First-principles data

We ran r²SCAN on an O atom (bonded to 3 In and 1 Zn; 3.05 Å from the defect) at an O vacancy holding one H (charge +1; as H on metal; the missing O was bonded to 3 In and 1 Ga; nearest metals Ga at 1.9 Å, In at 2.3 Å, In at 2.4 Å, In at 2.5 Å and In at 3.0 Å) in low-density a-InGaZnO4 (ρ = 5.53 g/cm³) (remark: not checked against measurements; a learned potential made the glass; without the cell's charged background, about 0.2 eV higher per unit of positive charge; with the core hole its sign may differ) and found that its initial-state chemical shift of the O 1s binding energy from its mean in the defect-free film is 0.36 eV and its initial-state O 1s core-level binding energy shift relative to the same atom in the defect-free structure is 0.05 eV.